| formula | symmetry | method | result |
|---|---|---|---|
| Sr4Sb2S | Cmce | r²SCAN+rVV10 | mean Bader basin volume V_Bader of Sr 22.4 Å^3; mean Bader basin volume V_Bader of Sb 66.6 Å^3; mean Bader basin volume V_Bader of S 31.8 Å^3 |
| GaCo₅Ti₂B₂ | #127 | DFT-r2SCAN | mean Bader effective charge QB of Ti 1.51 e; mean Bader effective charge QB of Co -0.42 e; mean Bader effective charge QB of Ga 0.13 e; mean Bader effective charge QB of B -0.54 e |
| Sr(H2PO2)2 | C2/c | r²SCAN+rVV10 | principal EFG component Vzz at the Sr site 4.37 ×10²¹ V/m²; η of the EFG at Sr 0.04; magnitude of e²qQ/h at the Sr site 32.2 MHz; highest NQR transition frequency for Sr 5.37 MHz; principal EFG component Vzz at the P site -0.48 ×10²¹ V/m²; η of the EFG at P 0.85 |
| Li₂B₂S₇ | #15 | DFT-HSE06 | theoretical minimum direct band gap 3.39 eV; theoretical band gap in the presence of spin-orbit coupling 3.23 eV |
| Bi₃Ag₄Ba₂Sb | #115 | r²SCAN+rVV10 | lightness (L*) 72; a* value -1; colour coordinate b* -4; CIE 1976 a,b chroma 4 |
| Co₄Mn₃V | #139 | r²SCAN with spin–orbit coupling | magnetic polarization J (spin only) 1.72 T |
| NbCaO₃ | #161 | DFT-r2SCAN | first-neighbor distance r(Nb–O) 2.02 Å; first-neighbor distance r(Ca–O) 2.37 Å |
| IrCoSb₆ | #12 | r²SCAN with spin–orbit coupling | spin-orbit-induced spin splitting in the valence band 0.00 meV; valence-band spin-splitting strength αv 0.00 eV Å; conduction-band spin splitting 0.00 meV; spin-splitting parameter α of the conduction band 0.00 eV Å |
| Cs3Ba2NpO6 | C2/m | DFT-r2SCAN | site-resolved magnetic moment (Np) 1.84 μ_B |
| La₆SiP₂S₃ | #12 | r²SCAN+rVV10 | principal EFG component Vzz at the P site 0.61 ×10²¹ V/m²; η of the EFG at P 0.40 |
| C₁₃H₂₁ClO₄ | #2 | r²SCAN with spin–orbit coupling | SOC-corrected r2SCAN band gap 4.18 eV |
| AuK₄Rb₂O | #1 | DFT-r2SCAN | Rb 4p electron count per atom (filled states) 6.0; centre of gravity of the occupied Rb 4p states with respect to the Fermi energy -13.10 eV; K 3p electron count per atom (filled states) 5.9; centre of gravity of the occupied K 3p states with respect to the Fermi energy -15.72 eV; Au 5d electron count per atom (filled states) 9.9; centre of gravity of the occupied Au 5d states with respect to the Fermi energy -4.05 eV |
| NiSrAs | #187 | DFT-r2SCAN | dip position in the reflection spectrum 610 nm; R_min at the reflectivity dip 43 % |
| WTaSe₄ | #6 | r²SCAN+rVV10 | bandgap pressure coefficient αP -45.4 meV/GPa; theoretical band gap volume deformation potential 1.77 eV; theoretical rate of change of the minimum vertical gap with the natural logarithm of volume 0.93 eV; slope of ln(magnetic moment) vs. ln(volume) 2.04; bulk modulus 38.9 GPa |
| sanguite (potassium trichlorocuprate(II)) | - | DFT-r2SCAN | effective mass of holes in a direction inclined at 20° to [101] 5.7 m_0; hole mass along the b-axis 7.2 m_0 |
| Ag₃LaSr | #63 | DFT-r2SCAN | mean Bader basin volume V_Bader of Sr 20.7 Å^3; mean Bader basin volume V_Bader of La 28.0 Å^3; mean Bader basin volume V_Bader of Ag 29.9 Å^3 |